DFT results

Compound; Symmetry; Case; Functional; Remark; Loss of lattice thermal conductivity (LTC) at room temperature [%]; Excess thermal resistivity at room temperature [m K/kW]
3C-SiC; F-43m; Fe on C's site, neutral, Fe relaxed off the site, like an interstitial beside a vacancy, 1e20 defects/cm³; PBEsol (partly with r2SCAN force constants) + T-matrix and Boltzmann transport; "the same calculation in r2SCAN missed its lab check; may not be converged in the phonon mesh; from a small supercell, whose images affect the defect strongly; rough, as a distortion around the defect is nearly unstable"; 69; 4.7